Simulation summary

elementary step SiI* → I* + Si* on the (100) surface of CoSi terminated by both Co and Si | rev-vdW-DF2 (remark: not checked against measurements) | reaction energy at infinite separation of the adsorbed species 0.16 eV
the reaction Al(CH3CH(CH2)CH3)(Me-amd)* → Al(Me-amd)* + CH3CH(CH2)CH3* on Al/Sc-terminated Al3Sc(111), Me-amd: N,N'-dimethylacetamidinate | RPBE//rev-vdW-DF2 (remark: this method puts whole depositions too far uphill) | reaction energy at infinite separation of the adsorbed species 0.43 eV
a-Al2O3 with a surface OH coverage of 7.2 per nm², reaction O-H* + Ru(tmm)(CO)3 → O-Ru(CO)3(tmm·H)* (Ru(tmm)(CO)3 = tricarbonyl(trimethylenemethane)ruthenium) at a full inhibitor layer of bis(dimethylamino)dimethylsilane (bound by SiMe2(NMe2)2 + H* → SiC4H12N* + C2H7N; 1.8 per nm²), less one molecule per cell,, 1.11 nm² cell | rev-vdW-DF2//r2SCAN+rVV10 (remark: not checked against measurements; one patch of a glass that a learned potential made; the slab has a lower form) | ΔE, separated reactants → adsorbed products 0.09 eV
clean Mo(110), reaction BuCHCH2 → C6H11* + H* (by C-H scission; BuCHCH2 = 1-hexene), 1.12 nm² cell | rev-vdW-DF2//r2SCAN+rVV10 (remark: not checked against measurements) | ΔE, separated reactants → adsorbed products -2.53 eV
bond-scission step CH3C(O)2CHC(CH3)O(a) → acac(a) + O(a) on the Rh(211) slab, acac: acetylacetonate | RPBE//rev-vdW-DF2 (remark: not checked against measurements) | reaction energy at infinite separation of the adsorbed species -1.57 eV
hydroxylated β-Ga2O3(010) with 5.8 terminal and 5.8 bridging OH/nm², reaction O-H* + Zr(NMe2)4 → O-Zr(NMe2)3* + HNMe2 (first ligand exchange), 1.37 nm² cell | RPBE//r2SCAN+rVV10 (remark: not checked against measurements; other bonds change too) | overall reaction energy, from separated reactants to separated products -0.09 eV | reaction energy from separated reactants to adsorbed products, before desorption 0.10 eV | energy cost of desorbing the gaseous product from the surface -0.19 eV
β-Si3N4(0001) surface with OH and NH densities of 6.0 and 6.0 nm⁻², respectively, reaction O-H* + Ru(EtCp)2 → O-Ru(EtCp)* + EtCpH (Ru(EtCp)2 = bis(ethylcyclopentadienyl)ruthenium) at a full inhibitor layer of (dimethylamino)trimethylsilane (bound by SiMe3(NMe2) + H* → SiC3H9* + C2H7N; 2.0 per nm²), 1.50 nm² cell | r2SCAN+rVV10 (remark: not checked against measurements; the slab has a lower form) | ΔE, separated reactants → adsorbed products 2.46 eV | energy of the separated products relative to the separated reactants 2.62 eV
clean Ru(0001), reaction Hf(OiPr)4 → Hf(OiPr)3* + OiPr* (Hf(OiPr)4 = tetraisopropoxohafnium), 1.57 nm² cell | optB88-vdW//r2SCAN+rVV10 (remark: not checked against measurements) | annealed-surface reaction energy, separated reactants to adsorbed products -2.84 eV
AlN in the amorphous state, reaction Al-N + HBr → Al-Br + H-N of one molecule with one Al-N bond, at one 2.06 Å bond picked as typical, with the attacked Al bonded to 4 N, and the leaving N to 5 Al at angles of 90°, 96°, 110° and 154° to the bond | r2SCAN+rVV10 (remark: this method missed its lab check on reaction energies; a learned potential made the glass; other bonds change too; the search is unsure in glasses with a metal; the molecule falls apart with no barrier; the attacked bond doesn't fully break; includes a lasting rearrangement of the glass) | net reaction energy E_rxn (reference: molecule in vacuum and empty glass matrix, negative values favorable) 3.49 eV
SiH2Cl2(ads) → SiH2Cl(ads) + Cl(ads) on Si-terminated C54-phase TiSi2(111) | optB88-vdW//rev-vdW-DF2 (remark: not checked against measurements) | reaction energy at infinite separation of the adsorbed species -0.33 eV
7 at.% F-doped silica glass (SiOF) modeled as Si36F8O68, reaction Si-F + H2 → Si-H + HF of one molecule with one Si-F bond, at one 1.59 Å bond picked as typical, with the attacked Si bonded to 1 F and 3 O, and the leaving F to 1 Si | PBE0-D3(BJ) on r2SCAN+rVV10 geometries (remark: the same calculation in r2SCAN+rVV10 missed its lab check on reaction energies; the glass is a bond-switching model) | ΔE_rxn (vs. free molecule + empty glass, by-product removed to the gas phase, negative = favourable) 1.30 eV
reaction of adsorbed WF5 with adsorbed AlH3F to form adsorbed WHF5 and AlH2F on W(110) | rev-vdW-DF2 (remark: this method puts whole depositions too far uphill) | reaction energy at infinite separation of the adsorbed species 0.96 eV
reaction Ru(CH2C(CH)CH2)* → Ru* + CH2C(CH)CH2* on Ru/Si-terminated CsCl-type RuSi(110) | rev-vdW-DF2 (remark: this method puts whole depositions too far uphill) | reaction energy at infinite separation of the adsorbed species 1.15 eV
CH2CNC* dissociation into CH2C* and CN* on Co(0001) | optB88-vdW//rev-vdW-DF2 (remark: not checked against measurements) | reaction energy at infinite separation of the adsorbed species -0.85 eV
a-SiO2 with a surface OH coverage of 4.1 per nm², reaction O-H* + Si2Cl6 → O-SiCl3* + SiHCl3, 1.45 nm² cell | r2SCAN+rVV10 (remark: not checked against measurements; one patch of a glass that a learned potential made; the slab has a lower form) | ΔE, separated reactants → adsorbed products -2.02 eV | energy of the separated products relative to the separated reactants -1.41 eV | net reaction energy with reactants and products at infinite separation and the surface annealed -1.55 eV | reaction energy for desorption of the gaseous product 0.61 eV
elementary step CH2CHC* + * → CHCHC* + H* on NiSi2(111) with Si termination | optB88-vdW//rev-vdW-DF2 (remark: not checked against measurements) | reaction energy at infinite separation of the adsorbed species 0.08 eV
loss of one F atom from adsorbed CF3C(O)CC(CF3)O to the Ir(211) surface, leaving CF2C(O)CC(CF3)O* and F* | RPBE//rev-vdW-DF2 (remark: not checked against measurements) | reaction energy at infinite separation of the adsorbed species -0.15 eV
clean CoSi2(111) whose top three atomic planes are Si, Co and Si, in that order, reaction Hf(NMe2)4 → Hf(NMe2)3* + NMe2* (Hf(NMe2)4 = tetrakis(dimethylamido)hafnium), 1.10 nm² cell | rev-vdW-DF2//r2SCAN+rVV10 (remark: not checked against measurements) | ΔE, separated reactants → adsorbed products -2.90 eV
surface reaction Mo(NH)(OH)(ads) + H(ads) → Mo(NH)(ads) + H2O(ads) on Mo/N-terminated β-Mo2N(001) | r2SCAN+rVV10//rev-vdW-DF2 (remark: this method puts whole depositions too far uphill; the program warned about an electronic state) | reaction energy at infinite separation of the adsorbed species 2.13 eV
a-HfO2 with a surface OH coverage of 6.7 per nm², reaction SnCl4 → SnCl3* + Cl*, 1.19 nm² cell | optB88-vdW//r2SCAN+rVV10 (remark: not checked against measurements; one patch of a glass that a learned potential made) | ΔE, separated reactants → adsorbed products -1.56 eV
reaction MeCpH* → (MeCp)* + H* on Pt(111), MeCpH: 1-methylcyclopentadiene | optB88-vdW//rev-vdW-DF2 (remark: not checked against measurements) | reaction energy at infinite separation of the adsorbed species -0.04 eV
amorphous MoO3 with 4.1 OH per nm² (a model of molybdenum's native oxide), reaction O-H* + Hf(NO3)4 → O-Hf(NO3)3* + HNO3, 1.46 nm² cell | optB88-vdW//r2SCAN+rVV10 (remark: not checked against measurements; a structure isn't fully relaxed; one patch of a glass that a learned potential made) | energy of the separated products relative to the separated reactants -0.61 eV
hydrogenated amorphous silicon nitride (SiN:H) with 20% H (modelled as Si44N62H26), reaction Si-N + H2 → Si-H + H-N of one molecule with one Si-N bond, at one 1.88 Å bond picked for a low transition state, with the attacked Si bonded to 4 N, and the leaving N to 3 Si at angles of 119° and 129° to the bond | rev-vdW-DF2 on r2SCAN+rVV10 geometries (remark: the same calculation in r2SCAN+rVV10 missed its lab check on reaction energies; the glass is a bond-switching model; counted from a lower form of the glass) | net reaction energy E_rxn (reference: molecule in vacuum and empty glass matrix, negative values favorable) -0.33 eV
the reaction cyclo[CH2CH2CH2CH2CH2CH]* → cyclo[CH2CH2CH2CH2CHCH]* + H* on Ni(111) | optB88-vdW//rev-vdW-DF2 (remark: not checked against measurements) | reaction energy at infinite separation of the adsorbed species -0.22 eV